Task: estimate the DFT (r2SCAN) result for rhombohedral BeZnSe2 [R-3m].
Answer: calculated band gap 0.00 eV

Task: estimate the DFT-PBEsol result for orthorhombic ScHf4Ti [Amm2] (+2.4% biaxial strain in (100), no Poisson relaxation).
Answer: lowest Γ-point phonon frequency excluding acoustic modes (imaginary reported as negative) 87.85 cm-1

Task: estimate the hybrid DFT (HSE06) result for orthorhombic Sr2PtZn [Amm2].
Answer: lowest Γ-point phonon frequency excluding acoustic modes (imaginary reported as negative) 69.76 cm-1

Q: What does DFT (r2SCAN) give for tetragonal PbGe4SeTe4 [I4/mmm] (remark: without LO-TO splitting)?
A: The top zone-centre optical mode is 143 cm-1.

Task: estimate the DFT-PBEsol result for orthorhombic SrYAl2Ga2 [Imm2].
Answer: bulk modulus K 66 GPa

Task: estimate the r2SCAN+D3(BJ) result for cubic Mg4SiGeO8 [F-43m].
Answer: average ε∞ 3.028, n∞ (orientational average) 1.740 and optical birefringence (extraordinary minus ordinary) 0.000

Q: What does DFT-PBEsol give for Mo2GaC MAX phase [P63/mmc] (+2% uniaxial strain along [1-100], other dimensions held) (remark: without LO-TO splitting)?
A: The top zone-centre optical mode is 620 cm-1.

Q: What does DFT (r2SCAN) give for orthorhombic TiSi3C4 [Amm2] ([010] axis strained uniaxially by +2.25%)?
A: The unit-cell parameter a is 3.132 angstrom, the cell length b is 6.457 angstrom, the unit-cell edge length c is 8.817 angstrom, the D_calc is 3.355 g/cc, the average distance from each atom to its closest neighbor is 1.912 angstrom and the shortest Si nearest-neighbour distance is 1.895 angstrom.

Task: estimate the rigid-ion Morse (force field) result for orthorhombic Ba3MgO4 [Pmmm] (remark: without LO-TO splitting).
Answer: top zone-centre optical mode 504 cm-1

Q: What does hybrid DFT (HSE06) give for ScHfMo4 [F-43m] (at 2.5 GPa) (remark: without LO-TO splitting)?
A: The top zone-centre optical mode is 327 cm-1.

Task: estimate the r2SCAN+D3(BJ)-ATM result for rhombohedral ScZn3InO6 [R3m].
Answer: enthalpy of formation -2.10 eV per atom

Task: estimate the r2SCAN+SOC result for tetragonal ordered CuIn0.2Al0.8 [P4/mmm].
Answer: mean atomic volume 13.8 Å³ per atom

Task: estimate the r2SCAN+D3(BJ) result for rhombohedral AlCl3 [R-3] (under 1.5 GPa).
Answer: calculated direct band gap 6.166 eV

Q: What does PBE0-1/3 give for trigonal SrSnSeO6 [P312]?
A: The mean atomic volume is 13.5 Å³ per atom.

Task: estimate the optB86b-vdW result for cubic VMnAl2 [F-43m] (-3% strain along [110], no Poisson relaxation).
Answer: total energy per atom referenced to zero strain 10.59 meV per atom and stress along the uniaxial loading direction (positive for tension) -9.187 GPa

Task: estimate the DFT (r2SCAN) result for rhombohedral YZrN2 [R-3m].
Answer: mean density of states in a window of roughly ±0.2 eV centred on EF 0.233 states/eV per atom, mean Fermi speed 8.392 10⁵ m/s, polarization-averaged intraband plasma energy 6.152 eV, Drude ħω_p (ab-plane component) 6.056 eV, intraband plasma energy for polarisation parallel to the c axis 6.341 eV and directionally averaged resistivity–mean free path product 11.93 10⁻¹⁶ Ω m²

Q: What does TASK give for chalcopyrite Ga0.5Al0.5N?
A: The calculated direct band gap is 4.203 eV.

Q: What does hybrid DFT (HSE06) give for gamma-Si3N4 [Fd-3m] (+0.8% uniaxial strain along [001])?
A: The calculated band gap is 4.70 eV.
As measured, unstrained Si3N4 (γ, spinel, Fd-3m) has a band gap of 5.05 eV (direct).

Q: What does DFT (r2SCAN) give for trigonal Ba2SeH2 [P-3m1] (under 2 GPa)?
A: The unit-cell parameter a is 4.502 angstrom, the unit-cell edge length c is 7.405 angstrom, the D_calc is 4.543 g/cc, the average distance from each atom to its closest neighbor is 2.779 angstrom, the shortest Ba nearest-neighbour distance is 2.665 angstrom and the longest Ba–neighbour distance in the first coordination sphere is 2.747 angstrom.

Q: What does DFT (r2SCAN) give for orthorhombic ordered Cd0.5Zn0.5O [Pmn21]?
A: The D_calc is 6.344 g/cc, the average distance from each atom to its closest neighbor is 2.019 angstrom, the unit-cell parameter a is 3.392 angstrom, the cell length b is 6.128 angstrom, the unit-cell edge length c is 5.284 angstrom and the mean distance d_avg of the 4 nearest atoms from the O site is 2.090 angstrom.

Task: estimate the DFT (r2SCAN) result for rhombohedral Ca2BN2I [R-3m].
Answer: lowest Γ-point phonon frequency excluding acoustic modes (imaginary reported as negative) 74.46 cm-1, mean κ_lat (T = 300 K) 5.915 W/m·K, phonon thermal conductivity κph in the plane normal to c at 300 K 7.293 W/m·K, c-axis lattice thermal conductivity at 300 K 3.161 W/m·K and directionally averaged lattice thermal conductivity at 300 K without isotope scattering 5.986 W/m·K

Task: estimate the Stillinger-Weber (force field) result for monoclinic Cd3Hg3Se2Te4 [Cm] ([010] axis strained uniaxially by +2.4%) (remark: without LO-TO splitting).
Answer: top zone-centre optical mode 233 cm-1

Task: estimate the hybrid DFT (HSE06) result for Ti2InSi [P4/mmm] (remark: doubtful: it includes the strain energy of another functional's geometry).
Answer: enthalpy of formation -0.42 eV per atom

Task: estimate the DFT (r2SCAN) result for Zr2CS MAX phase [P63/mmc].
Answer: unit-cell parameter a 3.427 angstrom, unit-cell edge length c 12.20 angstrom, D_calc 6.063 g/cc and average distance from each atom to its closest neighbor 2.418 angstrom
When Zr2CS (P63/mmc) is measured, a = 3.4, c = 12.13 Å (MAX phase) and the density is 6.2 g/cm³ (theoretical density from lattice parameters).

Task: estimate the DSH result for monoclinic I2BrF [C2/m].
Answer: calculated band gap 2.61 eV

Q: What does DFT (r2SCAN) give for cubic ScTiMn4 [F-43m] (remark: doubtful; without LO-TO splitting)?
A: The top zone-centre optical mode is 352 cm-1.

Q: What does hybrid DFT (HSE06) give for orthorhombic SrVNO2 [Ima2]?
A: The calculated direct band gap is 2.989 eV.

Task: estimate the r2SCAN-L result for AgInSn [Ima2].
Answer: mean density of states in a window of roughly ±0.4 eV centred on EF 0.415 states/eV per atom and E_mix (ref. AgIn2 and AgSn2, both I4/mcm) -4.823 meV per atom

Q: What does MACE-MPA-0 (machine-learned potential) give for cubic ScAgZnAl [F-43m]?
A: The bulk modulus K is 84 GPa.

Task: estimate the PET-OMat-S (machine-learned potential) result for BaSrAlGe [Amm2].
Answer: enthalpy of formation -0.42 eV per atom

Q: What does DFT (r2SCAN) give for hexagonal RbCuS [P63/mmc] (remark: without LO-TO splitting)?
A: The top zone-centre optical mode is 234 cm-1.

Task: estimate the SevenNet-l3i5 (machine-learned potential) result for tetragonal BaAg2Ga2 [I4/mmm] (remark: doubtful: it relaxed to a cell whose proportions differ from the given one's by over 8%).
Answer: mean atomic volume 24.1 Å³ per atom